Simulation summary

With DFT (PBEsol), we obtain for ordered Sn0.5Si0.5C [P3m1] (-2.25% biaxial strain in the (0001) plane) a strain normal to the (0001) plane of 0.665 %. Calculations on NiHgAl4 [R-3m] (-1% biaxial strain in the (0001) plane) with DFT (PBEsol) yield a strain normal to the (0001) plane of 1.051 %.